Computed values

| compound | symmetry | system | theory | HSE06+SOC band gap of the bands used [eV] |
|---|---|---|---|---|
| CaCu2O4 | I41/a | - | r²SCAN's bands fitted to HSE06's (with spin-orbit coupling) | 2.27 |
| Bi4CdSe7 | P21/m | temperature: 900, bands: hse06, carriers: electrons, doping: 19 | r²SCAN's bands fitted to HSE06's (with spin-orbit coupling) | 0.62 |